Q: What does r2SCAN give for the (01-12) surface of CaMg2Ag2Sn2 (R-3m) (ending in half a plane of Ca over Ag)?
A: The outer atoms move out from slab middle (Ca) is -0.62 Å.

Q: What does r2SCAN+U give for the (001) surface plane of K₂NaFeO₃ (Cmme) (outermost layer a half-occupied layer of Na, subsurface K)?
A: The outer atoms move out from slab middle (Na) is -0.37 Å.

Task: estimate the r2SCAN result for the (101̄1) surface plane of CaMg₂N₂ (P3̄m1) (outermost layer Mg, subsurface N).
Answer: outer atoms move out from slab middle (Mg) -0.14 Å

Task: estimate the r2SCAN result for the (100) surface plane of SrCaSi (Pnma) (outermost layer Sr, subsurface Ca).
Answer: outer atoms move out from slab middle (Sr) -0.28 Å

Task: estimate the r2SCAN result for the (001) surface plane of ScCoSi₂ (Cmcm) (outermost layer Si, subsurface ScCo).
Answer: outer atoms move out from slab middle (Si) -0.14 Å

Task: estimate the r2SCAN+rVV10 result for the (110) surface plane of tetragonal TlS (I4/mcm) (outermost layer a half-occupied layer of Tl, subsurface S).
Answer: outer atoms move out from slab middle (Tl) -0.34 Å

Q: What does r2SCAN give for the (201̄) surface plane of K₂PaF₇ (C2/c) (outermost layer a half-occupied layer of F, subsurface F)?
A: The outer atoms move out from slab middle (F) is 0.28 Å.

Task: estimate the r2SCAN+U result for the (001) surface plane of MgFeAlO₄ (P4₁22) (outermost layer a half-occupied layer of Mg, subsurface O).
Answer: outer atoms move out from slab middle (Mg) -0.68 Å

Q: What does r2SCAN+U give for the (011̄8) surface plane of calcite-type CoCO₃ (outermost layer O, subsurface CoCO)?
A: The outer atoms move out from slab middle (O) is -0.09 Å.

Q: What does r2SCAN+rVV10 give for the (102̄) surface plane of Ge₃F₈ (P2₁/c) (outermost layer GeF, subsurface F)?
A: The outer atoms move out from slab middle (F) is -0.02 Å and the outer atoms move out from slab middle (Ge) is -0.05 Å.

Task: estimate the r2SCAN result for the (011) surface plane of Na₂S₂O₆·2H₂O (Pnma) (outermost layer H, subsurface O).
Answer: outer atoms move out from slab middle (H) -0.08 Å

Task: estimate the r2SCAN result for the (001) surface of TiSi (Cmcm) (ending in TiSi over TiSi).
Answer: outer atoms move out from slab middle (Ti) -0.16 Å and outer atoms move out from slab middle (Si) 0.13 Å

Q: What does r2SCAN give for the (110) surface plane of Ni₂VAl (Fm3̄m) (outermost layer Ni₂VAl, subsurface Ni₂VAl)?
A: The outer atoms move out from slab middle (Ni) is -0.16 Å, the outer atoms move out from slab middle (V) is -0.02 Å and the outer atoms move out from slab middle (Al) is 0.08 Å.

Task: estimate the r2SCAN result for the (111) surface plane of Mg₃P₂ (Ia3̄) (outermost layer 3 Mg, subsurface 3 Mg and 3 Mg).
Answer: outer atoms move out from slab middle (Mg) -0.26 Å

Task: estimate the r2SCAN result for the (001) surface plane of FeAlSi₂ (Cmcm) (outermost layer Si, subsurface FeAl).
Answer: outer atoms move out from slab middle (Si) -0.31 Å

Task: estimate the r2SCAN result for the (100) surface plane of CsCl-type FeSi (outermost layer a half-occupied layer of Si, subsurface Fe).
Answer: outer atoms move out from slab middle (Si) -0.25 Å

Task: estimate the r2SCAN result for the (001) surface plane of CrFeP (Pnma) (outermost layer Cr, subsurface P).
Answer: outer atoms move out from slab middle (Cr) -0.03 Å

Task: estimate the r2SCAN result for the (010) surface plane of Sc₃Se (Cmcm) (outermost layer Se, subsurface 2 Sc).
Answer: outer atoms move out from slab middle (Se) -0.25 Å

Task: estimate the r2SCAN result for the (111) surface plane of Sc₃AlO (Pm3̄m) (outermost layer a half-occupied layer of O, subsurface Sc₃Al).
Answer: outer atoms move out from slab middle (O) -0.31 Å

Q: What does r2SCAN give for the (0001) surface plane of Sc₃As₂S (P3̄m1) (outermost layer a half-occupied layer of S, subsurface Sc)?
A: The outer atoms move out from slab middle (S) is -0.13 Å.

Q: What does r2SCAN give for the (110) surface plane of spinel MgGa₂O₄ (Fd3̄m) (outermost layer a half-occupied layer of Ga, subsurface O)?
A: The outer atoms move out from slab middle (Ga) is -0.32 Å.

Task: estimate the r2SCAN result for the (103) surface plane of SmPd₂Ge₂ (I4/mmm) (outermost layer Pd, subsurface Ge).
Answer: outer atoms move out from slab middle (Pd) -0.39 Å

Q: What does r2SCAN give for the (010) surface plane of MnCo₆Al₅ (Cmmm) (outermost layer Co₂Al₂, subsurface MnCo₂Al)?
A: The outer atoms move out from slab middle (Al) is 0.00 Å and the outer atoms move out from slab middle (Co) is -0.01 Å.

Q: What does r2SCAN give for the (100) surface plane of half-Heusler TaRhSn (outermost layer a half-occupied layer of Rh, subsurface TaSn)?
A: The outer atoms move out from slab middle (Rh) is -0.28 Å.

Q: What does r2SCAN give for the (112̄0) surface plane of Al₂(CN₂)₃ (R3̄c) (outermost layer CN₄, subsurface 2 C)?
A: The outer atoms move out from slab middle (C) is 0.03 Å and the outer atoms move out from slab middle (N) is -0.01 Å.

Task: estimate the r2SCAN+rVV10 result for the (101̄1) surface plane of trigonal Te (P3₁21) (outermost layer Te, subsurface Te and Te).
Answer: outer atoms move out from slab middle (Te) -0.33 Å

Q: What does r2SCAN+rVV10 give for the (101̄4) surface plane of RbCeSe₂ (R3̄m) (outermost layer Se, subsurface RbCe)?
A: The outer atoms move out from slab middle (Se) is -0.03 Å.

Q: What does r2SCAN give for the (110) surface plane of CdSiN₂ (Pna2₁) (outermost layer CdN, subsurface Cd)?
A: The outer atoms move out from slab middle (Cd) is 0.17 Å and the outer atoms move out from slab middle (N) is 0.10 Å.

Q: What does r2SCAN give for the (210) surface plane of SrCu₂S₂ (Pnma) (outermost layer Cu, subsurface Cu and Sr)?
A: The outer atoms move out from slab middle (Cu) is -0.60 Å.

Task: estimate the r2SCAN result for the (0001) surface plane of Y₆RuO₁₂ (R3̄) (outermost layer 3 O, subsurface 3 O and 3 Y).
Answer: outer atoms move out from slab middle (O) -0.09 Å

Q: What does r2SCAN give for the (010) surface plane of Ca₂MgMoO₆ (P2₁/c) (outermost layer O, subsurface O)?
A: The outer atoms move out from slab middle (O) is -0.09 Å.

Q: What does r2SCAN give for the (110) surface of Ca4Ir (I41/amd) (ending in 2 Ca over Ir)?
A: The outer atoms move out from slab middle (Ca) is -0.48 Å.